Calculated properties

When C<sub>24</sub>H<sub>20</sub>N<sub>4</sub> [I-42m, tetragonal] is calculated with r2SCAN+rVV10, the bulk/shear modulus ratio is 2.16, the longitudinal wave velocity is 4.03 km s⁻¹, the speed of sound (transverse waves) is 2.15 km s⁻¹, the average acoustic velocity is 2.40 km s⁻¹, the T<sub>D</sub> is 343 K and the minimum lattice thermal conductivity κ<sub>min</sub> is 1.1 W/(m K).
When ZrNi<sub>2</sub>Rh [P4/mmm, tetragonal] is calculated with r2SCAN (remark: metallic, and in good metals electrons carry most of the heat), the bulk/shear modulus ratio is 2.05, the longitudinal wave velocity is 5.86 km s⁻¹, the speed of sound (transverse waves) is 3.18 km s⁻¹, the average acoustic velocity is 3.55 km s⁻¹, the T<sub>D</sub> is 442 K and the minimum lattice thermal conductivity κ<sub>min</sub> is 1.2 W/(m K).
We ran r2SCAN on Mn2WSi [Fm-3m] (remark: metallic, and in good metals electrons carry most of the heat) and found that its bulk/shear modulus ratio is 1.89, its longitudinal wave velocity is 6.74 km s⁻¹, its speed of sound (transverse waves) is 3.75 km s⁻¹, its average acoustic velocity is 4.18 km s⁻¹, its T<sub>D</sub> is 545 K and its minimum lattice thermal conductivity κ<sub>min</sub> is 1.5 W/(m K).
We ran r2SCAN on Ti<sub>3</sub>BiTe [P2<sub>1</sub>/m, monoclinic] (remark: metallic, and in good metals electrons carry most of the heat) and found that its bulk/shear modulus ratio is 1.69, its longitudinal wave velocity is 3.87 km s⁻¹, its speed of sound (transverse waves) is 2.22 km s⁻¹, its average acoustic velocity is 2.47 km s⁻¹, its T<sub>D</sub> is 264 K and its minimum lattice thermal conductivity κ<sub>min</sub> is 0.59 W/(m K).
When Cs<sub>2</sub>TlZn<sub>3</sub>F<sub>12</sub> [R-3m, rhombohedral] is calculated with r2SCAN (remark: metallic, and in good metals electrons carry most of the heat), the bulk/shear modulus ratio is 2.03, the longitudinal wave velocity is 4.08 km s⁻¹, the speed of sound (transverse waves) is 2.22 km s⁻¹, the average acoustic velocity is 2.48 km s⁻¹, the T<sub>D</sub> is 291 K and the minimum lattice thermal conductivity κ<sub>min</sub> is 0.74 W/(m K).
When Ta<sub>4</sub>Co<sub>4</sub>Si<sub>7</sub> [I4/mmm, tetragonal] is calculated with r2SCAN (remark: metallic, and in good metals electrons carry most of the heat), the bulk/shear modulus ratio is 1.68, the longitudinal wave velocity is 6.51 km s⁻¹, the speed of sound (transverse waves) is 3.75 km s⁻¹, the average acoustic velocity is 4.17 km s⁻¹, the T<sub>D</sub> is 531 K and the minimum lattice thermal conductivity κ<sub>min</sub> is 1.4 W/(m K).
When InP<sub>2</sub>S<sub>6</sub> [R3, rhombohedral] is calculated with r2SCAN+rVV10 (remark: metallic, and in good metals electrons carry most of the heat), the bulk/shear modulus ratio is 1.88, the longitudinal wave velocity is 3.65 km s⁻¹, the speed of sound (transverse waves) is 2.03 km s⁻¹, the average acoustic velocity is 2.26 km s⁻¹, the T<sub>D</sub> is 238 K and the minimum lattice thermal conductivity κ<sub>min</sub> is 0.54 W/(m K).
When Sc<sub>3</sub>Rh<sub>2</sub>Ir [P-3m1, trigonal] is calculated with r2SCAN (remark: metallic, and in good metals electrons carry most of the heat), the bulk/shear modulus ratio is 2.41, the longitudinal wave velocity is 5.28 km s⁻¹, the speed of sound (transverse waves) is 2.73 km s⁻¹, the average acoustic velocity is 3.06 km s⁻¹, the T<sub>D</sub> is 357 K and the minimum lattice thermal conductivity κ<sub>min</sub> is 0.92 W/(m K).
When plutonium(III) oxysulfide [P-3m1, trigonal] is calculated with r2SCAN, the bulk/shear modulus ratio is 1.99, the longitudinal wave velocity is 4.13 km s⁻¹, the speed of sound (transverse waves) is 2.26 km s⁻¹, the average acoustic velocity is 2.53 km s⁻¹, the T<sub>D</sub> is 287 K and the minimum lattice thermal conductivity κ<sub>min</sub> is 0.70 W/(m K).
When Sc<sub>12</sub>Co<sub>6</sub>Pd [Im-3, cubic] is calculated with r2SCAN (remark: metallic, and in good metals electrons carry most of the heat), the bulk/shear modulus ratio is 3.46, the longitudinal wave velocity is 4.73 km s⁻¹, the speed of sound (transverse waves) is 2.16 km s⁻¹, the average acoustic velocity is 2.44 km s⁻¹, the T<sub>D</sub> is 274 K and the minimum lattice thermal conductivity κ<sub>min</sub> is 0.72 W/(m K).
We ran r2SCAN on Ti6Ga2O [Fm-3m] and found that its bulk/shear modulus ratio is 2.42, its longitudinal wave velocity is 6.39 km s⁻¹, its speed of sound (transverse waves) is 3.30 km s⁻¹, its average acoustic velocity is 3.69 km s⁻¹, its T<sub>D</sub> is 449 K and its minimum lattice thermal conductivity κ<sub>min</sub> is 1.2 W/(m K).
When Sn4BiSb5 [I4/mmm] is calculated with r2SCAN+rVV10 (remark: metallic, and in good metals electrons carry most of the heat), the bulk/shear modulus ratio is 1.92, the longitudinal wave velocity is 3.71 km s⁻¹, the speed of sound (transverse waves) is 2.06 km s⁻¹, the average acoustic velocity is 2.29 km s⁻¹, the T<sub>D</sub> is 222 K and the minimum lattice thermal conductivity κ<sub>min</sub> is 0.46 W/(m K).
When K2ZrAs2S6 [P-3] is calculated with r2SCAN+rVV10, the bulk/shear modulus ratio is 1.91, the longitudinal wave velocity is 4.49 km s⁻¹, the speed of sound (transverse waves) is 2.49 km s⁻¹, the average acoustic velocity is 2.77 km s⁻¹, the T<sub>D</sub> is 281 K and the minimum lattice thermal conductivity κ<sub>min</sub> is 0.61 W/(m K).
When CrZn<sub>15</sub> [P-6m2, hexagonal] is calculated with r2SCAN (remark: metallic, and in good metals electrons carry most of the heat), the bulk/shear modulus ratio is 2.50, the longitudinal wave velocity is 4.37 km s⁻¹, the speed of sound (transverse waves) is 2.23 km s⁻¹, the average acoustic velocity is 2.50 km s⁻¹, the T<sub>D</sub> is 308 K and the minimum lattice thermal conductivity κ<sub>min</sub> is 0.84 W/(m K).
We ran r2SCAN+U on farringtonite-type MgCo<sub>2</sub>(PO<sub>4</sub>)<sub>2</sub> and found that its bulk/shear modulus ratio is 2.22, its longitudinal wave velocity is 6.34 km s⁻¹, its speed of sound (transverse waves) is 3.37 km s⁻¹, its average acoustic velocity is 3.76 km s⁻¹, its T<sub>D</sub> is 485 K and its minimum lattice thermal conductivity κ<sub>min</sub> is 1.4 W/(m K).
We ran r2SCAN on Sc8SnSb5 [I-4] (remark: metallic, and in good metals electrons carry most of the heat) and found that its bulk/shear modulus ratio is 1.97, its longitudinal wave velocity is 4.84 km s⁻¹, its speed of sound (transverse waves) is 2.66 km s⁻¹, its average acoustic velocity is 2.97 km s⁻¹, its T<sub>D</sub> is 308 K and its minimum lattice thermal conductivity κ<sub>min</sub> is 0.69 W/(m K).
When ordered Mg<sub>3</sub>In<sub>0.8</sub>Al<sub>0.2</sub> [P4/mmm, tetragonal] is calculated with r2SCAN (remark: metallic, and in good metals electrons carry most of the heat), the bulk/shear modulus ratio is 1.90, the longitudinal wave velocity is 4.90 km s⁻¹, the speed of sound (transverse waves) is 2.72 km s⁻¹, the average acoustic velocity is 3.03 km s⁻¹, the T<sub>D</sub> is 322 K and the minimum lattice thermal conductivity κ<sub>min</sub> is 0.73 W/(m K).
We ran r2SCAN+U on Na<sub>4</sub>UMo<sub>4</sub>O<sub>16</sub> [I4<sub>1</sub>/a, tetragonal] and found that its bulk/shear modulus ratio is 2.42, its longitudinal wave velocity is 4.15 km s⁻¹, its speed of sound (transverse waves) is 2.14 km s⁻¹, its average acoustic velocity is 2.40 km s⁻¹, its T<sub>D</sub> is 289 K and its minimum lattice thermal conductivity κ<sub>min</sub> is 0.77 W/(m K).
When LaPS [Pnma] is calculated with r2SCAN, the bulk/shear modulus ratio is 1.69, the longitudinal wave velocity is 5.24 km s⁻¹, the speed of sound (transverse waves) is 3.02 km s⁻¹, the average acoustic velocity is 3.35 km s⁻¹, the T<sub>D</sub> is 349 K and the minimum lattice thermal conductivity κ<sub>min</sub> is 0.77 W/(m K).
When La<sub>3</sub>Ni<sub>2</sub>In<sub>4</sub> [C2/m, monoclinic] is calculated with r2SCAN (remark: metallic, and in good metals electrons carry most of the heat), the bulk/shear modulus ratio is 2.33, the longitudinal wave velocity is 3.74 km s⁻¹, the speed of sound (transverse waves) is 1.95 km s⁻¹, the average acoustic velocity is 2.18 km s⁻¹, the T<sub>D</sub> is 222 K and the minimum lattice thermal conductivity κ<sub>min</sub> is 0.49 W/(m K).
We ran r2SCAN on MgPt<sub>2</sub>AuO<sub>6</sub> [Cmmm, orthorhombic] (remark: metallic, and in good metals electrons carry most of the heat) and found that its bulk/shear modulus ratio is 3.57, its longitudinal wave velocity is 5.14 km s⁻¹, its speed of sound (transverse waves) is 2.32 km s⁻¹, its average acoustic velocity is 2.62 km s⁻¹, its T<sub>D</sub> is 344 K and its minimum lattice thermal conductivity κ<sub>min</sub> is 1.1 W/(m K).
When Sc<sub>4</sub>AuZn<sub>3</sub> [P4/mmm, tetragonal] is calculated with r2SCAN (remark: metallic, and in good metals electrons carry most of the heat), the bulk/shear modulus ratio is 1.75, the longitudinal wave velocity is 4.99 km s⁻¹, the speed of sound (transverse waves) is 2.84 km s⁻¹, the average acoustic velocity is 3.16 km s⁻¹, the T<sub>D</sub> is 355 K and the minimum lattice thermal conductivity κ<sub>min</sub> is 0.85 W/(m K).
We ran r2SCAN+rVV10 on Ba<sub>5</sub>GeBi<sub>2</sub> [Pnma, orthorhombic] and found that its bulk/shear modulus ratio is 1.60, its longitudinal wave velocity is 2.82 km s⁻¹, its speed of sound (transverse waves) is 1.65 km s⁻¹, its average acoustic velocity is 1.83 km s⁻¹, its T<sub>D</sub> is 157 K and its minimum lattice thermal conductivity κ<sub>min</sub> is 0.28 W/(m K).
When Ag<sub>2</sub>AuF [R3m, rhombohedral] is calculated with r2SCAN (remark: metallic, and in good metals electrons carry most of the heat), the bulk/shear modulus ratio is 4.80, the longitudinal wave velocity is 3.51 km s⁻¹, the speed of sound (transverse waves) is 1.42 km s⁻¹, the average acoustic velocity is 1.61 km s⁻¹, the T<sub>D</sub> is 192 K and the minimum lattice thermal conductivity κ<sub>min</sub> is 0.57 W/(m K).
We ran r2SCAN on InGa<sub>2</sub>N<sub>3</sub> [Cc, monoclinic] and found that its bulk/shear modulus ratio is 1.98, its longitudinal wave velocity is 6.71 km s⁻¹, its speed of sound (transverse waves) is 3.69 km s⁻¹, its average acoustic velocity is 4.11 km s⁻¹, its T<sub>D</sub> is 525 K and its minimum lattice thermal conductivity κ<sub>min</sub> is 1.4 W/(m K).
When manganese [P4<sub>1</sub>32, cubic] is calculated with r2SCAN (remark: metallic, and in good metals electrons carry most of the heat), the bulk/shear modulus ratio is 0.97, the longitudinal wave velocity is 5.05 km s⁻¹, the speed of sound (transverse waves) is 3.33 km s⁻¹, the average acoustic velocity is 3.65 km s⁻¹, the T<sub>D</sub> is 447 K and the minimum lattice thermal conductivity κ<sub>min</sub> is 1.1 W/(m K). Measurements on Mn (P4132) find a Debye temperature of 330 K (β, resistivity, from data between one third of the Debye temperature and the Debye temperature). Measurements on Mn (A12, I-43m) find a longitudinal speed of sound of 5560 m/s and a transverse speed of sound of 3.28 km/s.
We ran r2SCAN on ZrTa<sub>3</sub>Ni<sub>2</sub> [Fmm2, orthorhombic] (remark: metallic, and in good metals electrons carry most of the heat) and found that its bulk/shear modulus ratio is 3.50, its longitudinal wave velocity is 4.62 km s⁻¹, its speed of sound (transverse waves) is 2.10 km s⁻¹, its average acoustic velocity is 2.37 km s⁻¹, its T<sub>D</sub> is 280 K and its minimum lattice thermal conductivity κ<sub>min</sub> is 0.77 W/(m K).
We ran r2SCAN+rVV10 on La2Bi7O14 [P1] and found that its bulk/shear modulus ratio is 2.12, its longitudinal wave velocity is 2.91 km s⁻¹, its speed of sound (transverse waves) is 1.57 km s⁻¹, its average acoustic velocity is 1.75 km s⁻¹, its T<sub>D</sub> is 202 K and its minimum lattice thermal conductivity κ<sub>min</sub> is 0.50 W/(m K).
When Rh<sub>4</sub>PtZn<sub>5</sub> [P4/mmm, tetragonal] is calculated with r2SCAN (remark: metallic, and in good metals electrons carry most of the heat), the bulk/shear modulus ratio is 2.41, the longitudinal wave velocity is 5.16 km s⁻¹, the speed of sound (transverse waves) is 2.66 km s⁻¹, the average acoustic velocity is 2.98 km s⁻¹, the T<sub>D</sub> is 373 K and the minimum lattice thermal conductivity κ<sub>min</sub> is 1.0 W/(m K).
When Sc<sub>2</sub>Hf<sub>2</sub>Sn<sub>2</sub>C [I4/mmm, tetragonal] is calculated with r2SCAN (remark: metallic, and in good metals electrons carry most of the heat), the bulk/shear modulus ratio is 1.97, the longitudinal wave velocity is 4.63 km s⁻¹, the speed of sound (transverse waves) is 2.55 km s⁻¹, the average acoustic velocity is 2.84 km s⁻¹, the T<sub>D</sub> is 306 K and the minimum lattice thermal conductivity κ<sub>min</sub> is 0.71 W/(m K).
We ran r2SCAN on Mg<sub>2</sub>ZrAg<sub>3</sub> [P4/mmm, tetragonal] (remark: metallic, and in good metals electrons carry most of the heat) and found that its bulk/shear modulus ratio is 2.34, its longitudinal wave velocity is 4.32 km s⁻¹, its speed of sound (transverse waves) is 2.26 km s⁻¹, its average acoustic velocity is 2.52 km s⁻¹, its T<sub>D</sub> is 283 K and its minimum lattice thermal conductivity κ<sub>min</sub> is 0.70 W/(m K).
When molybdenum difluoride dioxide [Cmcm, orthorhombic] is calculated with r2SCAN+rVV10, the bulk/shear modulus ratio is 1.30, the longitudinal wave velocity is 4.34 km s⁻¹, the speed of sound (transverse waves) is 2.67 km s⁻¹, the average acoustic velocity is 2.95 km s⁻¹, the T<sub>D</sub> is 377 K and the minimum lattice thermal conductivity κ<sub>min</sub> is 0.99 W/(m K).